Computed values

| Compound | Symmetry | System | Functional | Remark | Result |
|---|---|---|---|---|---|
| ordered Hf0.5Ti0.5S2 | P-3m1 | substitutional Sn impurity at the Ti site, on 1 of 4 sublattice sites | HSE06 | doubtful | calculated widest DOS gap near the Fermi level EF 0.357 eV |
| SiC4 | R3m | - | HSE06+D3(BJ) | - | calculated widest DOS gap near the Fermi level EF 1.637 eV; calculated ε(lowest unoccupied) − ε(highest occupied) 1.637 eV |
| ordered MgGa1.5Al0.5O4 | Cm | substitutional F impurity at the O site (site 6 of 6), doped with 12.5% fluorine | optB88-vdW | - | calculated widest DOS gap near the Fermi level EF 1.706 eV; calculated ε(lowest unoccupied) − ε(highest occupied) 0.000 eV |
| CaHCl | P63/mmc | S substituting for Cl, 1 in 8 | PBE | doubtful: the moment doesn't fit the electron count, so bands are partly filled on this k-mesh | calculated widest DOS gap near the Fermi level EF 3.350 eV; calculated ε(lowest unoccupied) − ε(highest occupied) 0.000 eV |